Formula & Space group & Case & Method & E(ε) − E(0) [meV atom⁻¹] & Mean in-plane stress σ∥ (positive = tensile) [GPa] \\
\hline
wolframite-type magnesium tungstate & - & +2% isotropic strain within the (001) plane & GGA-PBEsol & 6.425 & 4.507 \\
ordered Si0.5Sn0.5 & Pmma & +1.2% isotropic strain within the (001) plane & PET-OMAD-S (machine-learned potential) & 1.771 & 0.866 \\